Crystal	Space group	Theory	Atomic volume [Å^3/atom]
intermetallic Pd2Cd5Au	Cmmm	r2SCAN	18.2
NaIrSe2	R-3m	r2SCAN	20.5